| formula | system | theory | remark | result |
|---|---|---|---|---|
| the gas-phase dissociation Rh(iPr-amd)⁻ → Rh⁻ + iPr-amd | iPr-amd: N,N'-diisopropylacetamidinato | ωB97M-V//ωB97X-D3(BJ) | not checked against measurements; a ground state's spin is unsure; an atom's spin-orbit lowering may be too small | D(0 K) 2.44 eV |
| inner-sphere complexation of [GaCl(H2O)5]²⁺ with Cl⁻ in water to give [GaCl2(H2O)4]⁺ and H2O | - | ωB97M-V/SMD//B3LYP-D4 with 12 explicit outer waters plus a DLPNO-CCSD(T) correction found without them | the same calculation in ωB97M-V/SMD missed its lab check; the method's mean absolute error on like measurements is 2.3 log units | log10 of the stability constant at 25 °C 1.3 |